Calculated properties

When BHf₂N (No. 166) is calculated with r²SCAN, the average volume per atom is 12.7 A^3/atom.
When CaGe₂P₂ (No. 166) is calculated with r2SCAN+rVV10, the theoretical density is 4.02 g/cm³, the atomization energy per atom is 3.99 eV/atom and the electronic density of states at the Fermi level N(EF) is 0.068 per eV per atom.
When BCdLiS₃ (No. 9) is calculated with r²SCAN, the electronic part of the relative permittivity at the r²SCAN level is 5.16.
We ran HSE06 on HgGa2Te4 (P212121) and found that its calculated minimum vertical gap between the valence and conduction bands is 1.23 eV.